Simulation summary

formula & space group & system & functional & remark & result & measured \\
\hline
monoclinic AgZnGaSe$_3$ & Cm, #8 & (010)-oriented surface, film 8.0 angstroms in thickness & hybrid DFT (HSE06) & - & mean distance to the closest neighbouring atom 2.419 angstrom; film thickness measured between the outermost atomic centers 6.802 angstrom; minimum interatomic distance 2.329 angstrom & - \\
PtPd4Se8 & R-3m & neutral Pt vacancy, 52-atom cell, from the pure elements & rev-vdW-DF2 & doubtful: it includes the strain energy of another functional's geometry & ΔE$_f$ -0.17 eV & - \\
NiAs-type PdTe & - & (10$\bar{1}$0)-oriented surface, film 10.8 angstroms in thickness & DFT (r2SCAN) & - & surface energy σ 0.46 J m-2 & - \\
tetragonal LaRu$_2$In$_2$B & P4/mmm, #123 & phosphorus substituting for boron (P$_\text{B}$), substitution level 1/4 & MS0 & doubtful: it includes the strain energy of another functional's geometry & ΔE$_{sub}$ -0.57 eV & - \\
monoclinic Cu$_4$ZnCdGe$_2$S$_2$Se$_6$ & Cm, #8 & - & hybrid DFT (HSE06) & - & volume per atom 21.9 Å³ per atom & - \\
monoclinic K$_3$RbAuBr$_2$Cl & Pm, #6 & - & DFT (r2SCAN) & - & enthalpy of formation -1.65 eV atom⁻¹ & - \\
rhombohedral Sc$_3$CrS$_6$ & R$\bar{3}$, #148 & - & DFT (PBEsol) & - & G$_H$ 45.18 GPa; E$_{VRH}$ 111.2 GPa; C11 125.0 GPa; C12 36.07 GPa & - \\
Hf$_2$ZrS$_4$Se$_2$ & - & neutral selenium vacancy (V$_\text{Se}$) (next to 1 Hf and 2 Zr) in a sheet, supercell of 27 atoms & DFT (r2SCAN) & doubtful: the moment doesn't fit the electron count, so bands are partly filled on this k-mesh & total spin moment m$_s$ of the cell 1.508 Bohr magnetons; largest single-site spin moment (m$_{max}$) 0.334 Bohr magnetons & - \\
hexagonal CaRh$_6$As$_4$ & P$\bar{6}$m2, #187 & neutral rhodium vacancy (V$_\text{Rh}$) (4-fold site), supercell of 33 atoms & DFT (PBEsol) & - & DOS near E$_F$ (about ±0.4 eV) 0.469 states/eV per atom & - \\
FeCoAl$_2$ & - & (110) slab, thickness ~8 Å, Ir replacing the outermost Co atoms & DFT (r2SCAN) & - & DOS near E$_F$ (about ±0.2 eV) 0.660 states/eV per atom; spin polarisation in the vicinity of the Fermi level -51.38 %; largest single-site spin moment (m$_{max}$) 2.385 Bohr magnetons & - \\
VIr2Zn & P4/mmm & (110) surface, 9.9 Å film & hybrid DFT (HSE06) & - & work function φ 5.02 eV & - \\
rhombohedral SrCo$_6$S$_8$ & R$\bar{3}$, #148 & neutral sulfur vacancy (V$_\text{S}$) (4-fold site), supercell of 30 atoms & r2SCAN-L & doubtful: the average over energy may be far from the value at the Fermi level itself, and can even change the other way & DOS near E$_F$ (about ±0.4 eV) 0.714 states/eV per atom & - \\
ZnCdSiF8 & Cm & - & PET-MAD-S 1.6+D3(BJ) (machine-learned potential) & - & G$_H$ 26.15 GPa; E$_{VRH}$ 71.48 GPa; frequency of the highest optical mode at Γ in the computed cell 776.0 cm^-1; Hill-averaged Poisson ratio 0.367; longitudinal sound speed in the polycrystalline material 5.054 km/s; transverse acoustic velocity v$_T$ in polycrystalline form 2.317 km/s & - \\
hexagonal SrAs$_2$O$_6$ & P6$_3$/mcm, #193 & (10$\bar{1}$1)-oriented surface, film 7.9 angstroms in thickness & r2SCAN+D3(BJ) & - & computed direct gap E$_g$,dir 3.800 eV & - \\
monoclinic VB & P2$_1$/m, #11 & - & DFT (PBEsol) & - & DOS near E$_F$ (about ±0.4 eV) 0.331 states/eV per atom & - \\
orthorhombic Au$_3$In$_2$Bi & Cmcm, #63 & (010)-oriented surface, film 11.5 angstroms in thickness & GAM & - & DOS near E$_F$ (about ±0.2 eV) 0.390 states/eV per atom & - \\
monoclinic OsAlO$_4$ & P2$_1$/c, #14 & - & SCAN & - & magnetic moment 0.17 μ_B/atom & - \\
Na2CdSiSe4 & I-42m & - & HISS & - & computed energy band gap 3.23 eV & - \\
TiMo2Ge6 & C222 & - & DFT (r2SCAN) & - & enthalpy of formation -0.18 eV atom⁻¹ & - \\
trigonal PtSbSe & P3m1, #156 & molybdenum substituting for antimony (Mo$_\text{Sb}$), substitution level 1/9 & hybrid DFT (HSE06) & - & DOS near E$_F$ (about ±0.4 eV) 0.296 states/eV per atom & - \\
orthorhombic SiO$_2$ & P2$_1$2$_1$2$_1$, #19 & selenium substituting for silicon (Se$_\text{Si}$) (site 2 of 2), substitution level 1/8 & DFT-LDA & - & computed largest energy gap near the Fermi level 3.758 eV; computed energy gap between occupied and unoccupied states 3.758 eV & undoped SiO2 (amorphous, fused silica): band gap = 9.0 eV (298 K) \\
tetragonal FePtNi$_2$ & I$\bar{4}$m2, #119 & - & EAM (force field) & - & C44 98.86 GPa; Hill-averaged Poisson ratio 0.365 & - \\
cubic Ti$_3$Sn & Pm$\bar{3}$m, #221 & hafnium substituting for tin (Hf$_\text{Sn}$), substitution level 1/8 & r2SCAN+SOC & - & DOS near E$_F$ (about ±0.4 eV) 1.290 states/eV per atom & - \\
trigonal NaLiZnTe$_2$ & P3m1, #156 & mercury substituting for sodium (Hg$_\text{Na}$), substitution level 1/9 & DFT (PBEsol) & doubtful & total spin moment m$_s$ of the cell 0.499 Bohr magnetons; largest single-site spin moment (m$_{max}$) 0.134 Bohr magnetons & - \\